At the HSEsol level, Mg4MoTeO10 in Amm2 (remark: doubtful: the cell and its end members may not have kept one structure) shows a ΔE_mix vs. Cmcm Mg₂TeO₅ and Cmcm Mg₂MoO₅ of 2.455 meV/atom.